Simulation summary

compound & space group & method & result & experimental value \\
\hline
rhombohedral Se$_3$Tl$_5$ & R$\bar{3}$m, no. 166 & r2SCAN meta-GGA & crystallographic density D$_x$ 8.43 g cm⁻³; atomisation energy per atom 2.67 eV per atom; total DOS at the Fermi energy 0.323 per eV per atom & Se3Tl5 (Cr5B3 type, P4/n): density = 9.26 g/cm³ (diffraction) \\
KAuGeH & P3m1 & DFT (PBE) & V/N 22.3 Å3/atom & - \\